Simulation summary

CsHf2N3 [Cmc21]
functional: HSE06
computed band gap Eg: 3.14 eV